DFT (PBEsol) run on CaIrGa3 (space group I4mm) finished: elastic constant C33 = 140.0 GPa, elastic constant C44 = 27.16 GPa, Poisson's ratio from the Hill-averaged bulk and shear moduli = 0.360, longitudinal acoustic velocity (polycrystalline average) = 3.852 km s⁻¹, transverse elastic wave velocity in the polycrystal = 1.800 km s⁻¹, elastic-constant Debye temperature T_D = 226.2 K
DFT (PBEsol) run on Ta3Cr (space group P4/mmm) finished: elastic constant C33 = 286.7 GPa, elastic constant C44 = 36.08 GPa, Poisson's ratio from the Hill-averaged bulk and shear moduli = 0.406, longitudinal acoustic velocity (polycrystalline average) = 4.225 km s⁻¹, transverse elastic wave velocity in the polycrystal = 1.680 km s⁻¹, elastic-constant Debye temperature T_D = 224.7 K
DFT (PBEsol) run on CdSnO3 (cadmium metastannate) (space group R3c) finished: elastic constant C33 = 195.2 GPa, elastic constant C44 = 71.87 GPa, highest Gamma-point phonon wavenumber of the calculated cell = 675.6 cm^-1, Poisson's ratio from the Hill-averaged bulk and shear moduli = 0.308, longitudinal acoustic velocity (polycrystalline average) = 5.903 km s⁻¹, transverse elastic wave velocity in the polycrystal = 3.109 km s⁻¹ [lab value: CdSnO3 (perovskite structure, Pnma): longitudinal speed of sound = 6.33 km/s (polycrystal), transverse speed of sound = 3.38 km/s (polycrystal)]
DFT (r2SCAN) run on Sc2SnO2 (space group I4/mmm) finished: elastic constant C33 = 127.1 GPa, elastic constant C44 = 11.22 GPa, Poisson's ratio from the Hill-averaged bulk and shear moduli = 0.326
DFT (PBEsol) run on W4Mo3C7 (space group P-6m2) finished: elastic constant C33 = 948.6 GPa, elastic constant C44 = 301.5 GPa, Poisson's ratio from the Hill-averaged bulk and shear moduli = 0.209
DFT (r2SCAN) run on Ta5Te4 (space group I4/m) (remark: doubtful: it relaxed to a cell whose proportions differ from the given one's by over 8%) finished: elastic constant C33 = 113.9 GPa, elastic constant C44 = 34.91 GPa, highest Gamma-point phonon wavenumber of the calculated cell = 203.6 cm^-1, Poisson's ratio from the Hill-averaged bulk and shear moduli = 0.293, longitudinal acoustic velocity (polycrystalline average) = 2.968 km s⁻¹, transverse elastic wave velocity in the polycrystal = 1.604 km s⁻¹
DFT (PBEsol) run on LiAgGa2S4 (space group I-4) finished: elastic constant C33 = 73.25 GPa, elastic constant C44 = 31.23 GPa, highest Gamma-point phonon wavenumber of the calculated cell = 368.6 cm^-1, Poisson's ratio from the Hill-averaged bulk and shear moduli = 0.328, longitudinal acoustic velocity (polycrystalline average) = 4.730 km s⁻¹, transverse elastic wave velocity in the polycrystal = 2.392 km s⁻¹
DFT (PBEsol) run on Hf2NbC3 (space group P-3m1) finished: elastic constant C33 = 517.7 GPa, elastic constant C44 = 222.6 GPa, Poisson's ratio from the Hill-averaged bulk and shear moduli = 0.199, longitudinal acoustic velocity (polycrystalline average) = 6.929 km s⁻¹, transverse elastic wave velocity in the polycrystal = 4.249 km s⁻¹, elastic-constant Debye temperature T_D = 613.6 K
hybrid DFT (HSE06) run on LaYBi (space group P4/nmm) finished: elastic constant C33 = 126.6 GPa, elastic constant C44 = 28.39 GPa, Poisson's ratio from the Hill-averaged bulk and shear moduli = 0.242, longitudinal acoustic velocity (polycrystalline average) = 3.694 km s⁻¹, transverse elastic wave velocity in the polycrystal = 2.155 km s⁻¹, elastic-constant Debye temperature T_D = 222.9 K
DFT (PBEsol) run on Pb3Sn2STe4 (space group R3m) finished: elastic constant C33 = 67.84 GPa, elastic constant C44 = 45.91 GPa, Poisson's ratio from the Hill-averaged bulk and shear moduli = 0.256, longitudinal acoustic velocity (polycrystalline average) = 3.351 km s⁻¹, transverse elastic wave velocity in the polycrystal = 1.921 km s⁻¹, elastic-constant Debye temperature T_D = 202.6 K
DFT (PBEsol) run on Ti2Mo5 (space group R-3m) finished: elastic constant C33 = 322.1 GPa, elastic constant C44 = 101.2 GPa, Poisson's ratio from the Hill-averaged bulk and shear moduli = 0.342, longitudinal acoustic velocity (polycrystalline average) = 6.114 km s⁻¹, transverse elastic wave velocity in the polycrystal = 2.997 km s⁻¹, elastic-constant Debye temperature T_D = 404.0 K
DFT (PBEsol) run on Co3Ga4 (space group R-3m) finished: elastic constant C33 = 288.5 GPa, elastic constant C44 = 64.38 GPa, Poisson's ratio from the Hill-averaged bulk and shear moduli = 0.299, longitudinal acoustic velocity (polycrystalline average) = 5.623 km s⁻¹, transverse elastic wave velocity in the polycrystal = 3.010 km s⁻¹, elastic-constant Debye temperature T_D = 429.4 K
DFT (PBEsol) run on Ni2CuAl2 (space group P3m1) finished: elastic constant C33 = 291.5 GPa, elastic constant C44 = 44.05 GPa, Poisson's ratio from the Hill-averaged bulk and shear moduli = 0.342, longitudinal acoustic velocity (polycrystalline average) = 6.005 km s⁻¹, transverse elastic wave velocity in the polycrystal = 2.941 km s⁻¹, elastic-constant Debye temperature T_D = 417.7 K
DFT (r2SCAN) run on BaSrRh6Zn4 (space group P6/mmm) finished: elastic constant C33 = 222.8 GPa, elastic constant C44 = 56.66 GPa, excess enthalpy over a mechanical mixture of P6/mmm SrRh3Zn2 and P6/mmm BaRh3Zn2 = 3.863 meV/atom, Poisson's ratio from the Hill-averaged bulk and shear moduli = 0.319, longitudinal acoustic velocity (polycrystalline average) = 4.694 km s⁻¹, transverse elastic wave velocity in the polycrystal = 2.420 km s⁻¹
DFT (PBEsol) run on Sc2ZrZn (space group P4/mmm) finished: elastic constant C33 = 103.8 GPa, elastic constant C44 = 59.89 GPa, Poisson's ratio from the Hill-averaged bulk and shear moduli = 0.274, longitudinal acoustic velocity (polycrystalline average) = 5.136 km s⁻¹, transverse elastic wave velocity in the polycrystal = 2.866 km s⁻¹, elastic-constant Debye temperature T_D = 348.1 K
DFT (PBEsol) run on NaFeP (space group P4/nmm) finished: elastic constant C33 = 47.06 GPa, elastic constant C44 = 33.34 GPa, Poisson's ratio from the Hill-averaged bulk and shear moduli = 0.194, longitudinal acoustic velocity (polycrystalline average) = 5.365 km s⁻¹, transverse elastic wave velocity in the polycrystal = 3.307 km s⁻¹, elastic-constant Debye temperature T_D = 433.7 K